| compound | symmetry | theory | result |
|---|---|---|---|
| MgHgSe2O8 | C2/m | DFT-r2SCAN | mean Bader charge (Mg) 1.79 e; mean Bader charge (Hg) 1.25 e; mean Bader charge (Se) 3.01 e; mean Bader charge (O) -1.13 e |
| InRh5Mg2B2 | P4/mbm | DFT-r2SCAN | quadrupole coupling size (In) 74.5 MHz; highest NQR line (In) 12.4 MHz; field gradient Vzz (B) 0.43 ×10²¹ V/m²; field gradient's asymmetry (B) 0.08; quadrupole coupling size (B) 0.421 MHz; highest NQR line (B) 0.211 MHz |
| CuPtFe | Imm2 | DFT-r2SCAN | log moment slope with log volume 0.35; hydrostatic bulk modulus 198 GPa |
| RhCuLa2O6 | P2_1/m | r²SCAN+U | nearest neighbours (Cu–O) 1.94 Å; nearest neighbours (Rh–O) 1.99 Å; nearest neighbours (La–O) 2.37 Å |
| FeCo7Ni2 | P-1 | DFT-r2SCAN | nearest neighbours (Co–Co) 2.44 Å; nearest neighbours (Co–Ni) 2.44 Å; nearest neighbours (Fe–Ni) 2.48 Å |
| WCuO4 | P2_1/c | DFT-r2SCAN | elastic constant (C11) 321 GPa; elastic constant (C12) 179 GPa; elastic constant (C13) 101 GPa; elastic constant (C22) 295 GPa; elastic constant (C23) 139 GPa; elastic constant (C33) 293 GPa |
| ZnAg5Mg2 | Pbam | DFT-r2SCAN | mean Bader basin volume (Mg) 6.0 Å³; mean Bader basin volume (Ag) 21.7 Å³; mean Bader basin volume (Zn) 16.3 Å³ |
| AlZn3Pt4La2 | P-4m2 | DFT-r2SCAN | states at the Fermi level per eV per atom of its element (La 5d) 0.81; states at the Fermi level per eV per atom of its element (La 4f) 0.10; states at the Fermi level per eV per atom of its element (Pt 5d) 0.18; states at the Fermi level per eV per atom of its element (Zn 3d) 0.011; states at the Fermi level per eV per atom of its element (Al 3p) 0.65 |